First-principles data

* Nb2O5 [Pbam]: r2SCAN0 calculated E_g (direct) 5.068 eV [experiment: Nb2O5 (orthorhombic, Pbam): band gap = 3.5 eV]
* AsSeI [P-1], on the lattice of AsSI: rVV10 calculated E_g (direct) 0.943 eV